Calculated properties

geikielite (MgTiO3) (R-3) / AM05 / computed widest gap near the Fermi level 3.594 eV / computed gap between filled and empty levels 3.594 eV; vs measured: band gap 3.7 eV (geikielite)
InAu₂Zr₃ (P4/mmm) / r²SCAN / lattice constant a 3.128 Å / lattice constant c 12.45 Å
PdAu2In6 (Immm), (001) surface, 6.9 Å film / PET-MAD-S 1.6 (machine-learned potential) / surface energy 0.72 J/m²
L12 Pt3Sn (Pm-3m), Cd substituting for Pt, 1 in 24 / GGA-PBEsol / density of states within about 0.4 eV of the Fermi level 0.323 states/eV per atom
BaLiP (P6₃/mmc), point defect V_Li⁰, supercell of 24 atoms / r²SCAN / mean outward shift of the defect site's first shell of neighbours 0.134 Å / largest shift of a host atom 0.134 Å
Ga₈TeSe₃S₄ (Cm), point defect As_Se (site 3 of 3), 8.33% As substitution / r2SCAN+D3(BJ) / lattice constant a 32.39 Å / lattice constant b 3.723 Å / lattice constant c 6.428 Å / mean distance from the doped site to its 3 nearest neighbours 2.391 Å / change in volume per atom -0.718 %
Al₄InP₂As₃ (Imm2), point defect Cd_Al (site 1 of 4), 1-in-12 replacement / MACE-MPA-0 (machine-learned potential) / substitution energy 1.06 eV
AlGa₂NiRu₂Ti₂Hf (Amm2) / PET-OMat-S (machine-learned potential) / shear modulus (Hill average) 53.09 GPa / Young's modulus (Hill average) 142.3 GPa / highest zone-centre vibration of the computed cell 330.2 cm⁻¹ / energy of mixing from Ti3Ru2NiGa2Al and Hf3Ru2NiGa2Al in the Amm2 structure 11.54 meV/atom / Poisson's ratio (Hill average) 0.341 / longitudinal speed of sound in a polycrystal 5.115 km/s